With HSE06, we obtain for the Si–Ca complex (Si$_\text{Zr}$–Ca$_\text{Zr}$) in baddeleyite (zirconium dioxide) (charge -1, spin 1/2, about C1 symmetry, nucleus: O with 1 Si at 1.69 Å, 1 Zr at 2.16 Å and 1 Ca at 2.61 Å, 2.13 Å from the atom with the most spin) (remark: this charge is never the stable one) a ¹⁷O A-tensor eigenvalue of smallest magnitude of -20.1 MHz, a ¹⁷O HFC principal value A$_{ii}$ (second largest in magnitude) of -20.9 MHz, a ¹⁷O HFC principal value A$_{ii}$ (greatest in magnitude) of -178 MHz and a core-polarization contribution to the ¹⁷O isotropic hyperfine coupling constant of 44.5 MHz.
With HSE06, we obtain for the vacancy–Lu complex (Vac$_\text{O}$–Lu$_\text{Hf}$) in monoclinic hafnia (charge 0, spin 1/2, on the O site with 3 Hf at a mean 2.08 Å, about C1 symmetry, nucleus: O with 3 Hf at 2.04 to 2.17 Å, 3.73 Å from the atom with the most spin) a ¹⁷O A-tensor eigenvalue of smallest magnitude of -6.92 MHz, a ¹⁷O HFC principal value A$_{ii}$ (second largest in magnitude) of -7.35 MHz, a ¹⁷O HFC principal value A$_{ii}$ (greatest in magnitude) of -11.8 MHz and a core-polarization contribution to the ¹⁷O isotropic hyperfine coupling constant of 0.85 MHz.
With HSE06, we obtain for N on O's site next to Si on Al's site in θ-Al2O3 (C2/m) (charge +1, spin 1/2, on the Al site with 4 O at a mean 1.77 Å and the O site with 3 Al at a mean 1.79 Å, about C1 symmetry, nucleus: O with 3 Al at 1.77 to 1.88 Å, 2.58 Å from the atom with the most spin) a ¹⁷O A-tensor eigenvalue of smallest magnitude of -10.7 MHz, a ¹⁷O HFC principal value A$_{ii}$ (second largest in magnitude) of -10.8 MHz, a ¹⁷O HFC principal value A$_{ii}$ (greatest in magnitude) of -45.3 MHz and a core-polarization contribution to the ¹⁷O isotropic hyperfine coupling constant of 9.23 MHz.